We ran HSE on substitutional S on the As site (S_As) in c-BAs and found that its S–B nearest-neighbour bond length for charge 0 is 1.95 angstrom and its S off-site displacement, q = 0 is 0.15 angstrom.
We ran HSE on S on N's site in BN (F-43m) and found that its S–B nearest-neighbour bond length for charge +1 is 1.78 angstrom and its S off-site displacement, q = +1 is 0.00 angstrom.